| Compound | Symmetry | Theory | Remark | Result |
|---|---|---|---|---|
| ordered Ga0.75Al0.25As0.5Sb0.5 | Pmm2 | AM05 | doubtful: it includes the strain energy of another functional's geometry | energy of formation -0.2 eV/atom |
| Eu2CoAu8 | P4/mmm | PBE+U | - | net moment 1.1 μB/atom |